Calculations on ordered Hg$_{0.5}$Zn$_{0.5}$Se$_{0.5}$Te$_{0.5}$ (P3m1) with PBEsol yield a ΔH$_{f}$ of -0.32 eV/atom.
With PBEsol, we obtain for ordered Ba$_{0.5}$Sr$_{0.5}$PtAs$_{0.5}$P$_{0.5}$ (P$\bar{3}$m1) (2/2 SL) a ΔH$_{f}$ of -1.01 eV/atom.